Crystal & Case & Theory & Remark & ¹⁷O quadrupolar coupling constant C_Q [MHz] \\
\hline
low-density a-InGaZnO4 model with ρ = 5.53 g·cm⁻³ & O atom (bonded to 1 In, 1 Ga and 1 Zn; 1.81 Å from the defect) at interstitial H (charge +1; as a hydroxyl; nearest metals In at 2.6 Å, In at 2.6 Å, Ga at 2.8 Å, Zn at 3.1 Å and In at 3.1 Å) & HSE06 on r2SCAN geometries & such values missed their lab check; a learned potential made the glass; includes a lasting rearrangement of the glass & -4.84 \\